{"compound": "V2WO8", "space_group": "P1", "system": "P1 order with 30% unlike pairs", "method": "r2SCANh", "remark": "doubtful: it includes the strain energy of another functional's geometry", "energy relative to the Cm order with 20% unlike pairs [meV/atom]": 25.02}